Computed values

cubic Ga$_3$InN$_4$ in Pm$\bar{3}$m, #221
functional: r2SCAN+D4
remark: doubtful: it includes the strain energy of another functional's geometry
energy of mixing from GaN and InN in the Fm-3m structure: 118.7 meV/atom